Computed values

We ran LDA on Hf4SnSe9Te in Cm and found that its density of states within about 0.4 eV of the Fermi level is 0.164 states/eV per atom. We ran r²SCAN on a Cr_Si center in TiSi2 in P3212, no. 153 (1 out of 18) and found that its density of states within about 0.4 eV of the Fermi level is 0.469 states/eV per atom. When TaTiC2 in P-3m1, no. 164 is calculated with r²SCAN, the density of states within about 0.4 eV of the Fermi level is 0.250 states/eV per atom. When a neutral V_Pt center (next to 4 Al, 4 Mn and 4 Ti) in Al2PdPt2MnTi2 in P-4m2, no. 115 (supercell size: 32 atoms) is calculated with HSE06, the density of states within about 0.4 eV of the Fermi level is 0.343 states/eV per atom. When In3Au8La3 in C2/m, no. 12 is calculated with mBEEF, the density of states within about 0.4 eV of the Fermi level is 0.500 states/eV per atom. When PdPt7 in Fm-3m, no. 225 is calculated with optB86b-vdW, the density of states within about 0.4 eV of the Fermi level is 1.562 states/eV per atom. We ran HSE06 on a Hg_Ga center (3-fold site) in AlGa2N2P in P63mc, no. 186 (25% Hg doping) and found that its density of states within about 0.4 eV of the Fermi level is 0.137 states/eV per atom. We ran HSE06 on BiPtAs in P213, no. 198 and found that its density of states within about 0.4 eV of the Fermi level is 0.148 states/eV per atom. When SnNi2Hf2(100) in P42/mnm, no. 136 (film thickness 7.0 Å) is calculated with HISS, the density of states within about 0.4 eV of the Fermi level is 0.474 states/eV per atom. When a Cd_Al center in AlGaFe3 in R-3m, no. 166 (25% Cd doping) is calculated with PBEsol, the density of states within about 0.4 eV of the Fermi level is 0.826 states/eV per atom, the spin polarisation near the Fermi level is -26.37 %, the net spin moment of the cell is 22.06 μB and the largest spin moment on one atom is 1.988 μB. When an Al_Mo center in MoAs2 in C2/m, no. 12 (1 out of 12) is calculated with PBEsol, the density of states within about 0.4 eV of the Fermi level is 0.406 states/eV per atom. We ran PBEsol on a Fe_Rh center in RhLiF6 in R-3, no. 148 (1 out of 4) (remark: doubtful: two programs disagree under PBEsol) and found that its density of states within about 0.4 eV of the Fermi level is 0.467 states/eV per atom, its spin polarisation near the Fermi level is -57.53 % and its net spin moment of the cell is 3 μB. We ran r2SCAN+D3(BJ)-ATM+SOC on an Al_Zn center (next to 1 Ca, 1 Pd and 12 Zn) in Zn11PdCa in P-1, no. 2 (1 out of 22) and found that its density of states within about 0.4 eV of the Fermi level is 0.302 states/eV per atom. We ran PBEsol on a Nb_Ni center in L12 Ni3Mn in Pm-3m, no. 221 (1 out of 24) and found that its density of states within about 0.4 eV of the Fermi level is 1.064 states/eV per atom, its spin polarisation near the Fermi level is 12.27 % and its largest spin moment on one atom is 3.087 μB. We ran PBEsol on a neutral V_Sn center in SnGaZr4N2 in P-6m2, no. 187 (supercell size: 32 atoms) and found that its density of states within about 0.4 eV of the Fermi level is 0.461 states/eV per atom. When a neutral Pt_i center in Al4GaPt in Fddd, no. 70 (supercell size: 24 atoms) is calculated with HSE06, the density of states within about 0.4 eV of the Fermi level is 0.170 states/eV per atom.